a-In-Ga-O (cation ratio In:Ga = 1:2), In atom (bonded to 5 O; 3.84 Å from the defect) at an O vacancy holding one H (charge -1; as H on metal; the missing O was bonded to 3 In and 1 Ga; nearest metals Ga at 1.8 Å, In at 2.2 Å, In at 2.4 Å, In at 2.7 Å and Ga at 2.8 Å) by LAK on r²SCAN geometries (remark: such values missed their lab check, which had only other elements; a learned potential made the glass; metals trap two of the electrons, and in HSE06 such forms are almost never as stable as charge +1; includes a lasting rearrangement of the glass; the sign means little, as η is near 1) → quadrupole coupling C_Q of ¹¹⁵In 143 MHz
amorphous oxide with a metal composition of In:Ga:Zn = 2:1:3, In atom (bonded to 5 O; to 6 O without the defect; 3.04 Å from the defect) at interstitial H (charge -1; as H on metal; nearest metals Zn at 1.7 Å, Zn at 1.7 Å, Zn at 2.5 Å, Zn at 2.7 Å and In at 3.0 Å) by LAK on r²SCAN geometries (remark: such values missed their lab check, which had only other elements; a learned potential made the glass; usually not the lowest form at this charge; includes a lasting rearrangement of the glass) → quadrupole coupling C_Q of ¹¹⁵In -290 MHz